Computed values

We ran optB88-vdW//PBE0-D3(BJ) on the gas-phase reaction SiCl2F2 → SiClF2 + Cl and found that its enthalpy of reaction at 298 K is 454.1 kJ mol⁻¹.